{"compound": "diamond cubic Si", "space_group": "Fd3̄m", "system": "S-Sb pair (S(Si)–Sb(Si)), charge 0, C3v symmetry", "method": "HSE06 at r2SCAN's lattice", "mean distance from S to 3 Si neighbours (for the defect's S, 64-site cell) [Å]": 2.314}